Simulation summary

With DFT (PBEsol), we obtain for Mn₂Au₁₀AlIn [I4/mmm, #139] (spins ferromagnetic) a net magnetic moment μ of 0.62 μ_B/atom. Calculations on Ti₂CoPt₂Si₄ [P3̄m1, #164] with MACE-MPA-0 (machine-learned potential) yield a mean atomic volume of 16.0 Å^3/atom. Calculations on Ca2Au3P [R-3m] with HSE06 hybrid DFT yield a D(E) averaged from about 0.2 eV below to about 0.2 eV above EF of 0.364 states/eV per atom. Calculations on Mo₃Au₂ [I4/mmm, #139] (on the lattice of Nb3Au2) with r2SCAN+SOC yield a D(E) averaged from about 0.2 eV below to about 0.2 eV above EF of 0.627 states/eV per atom.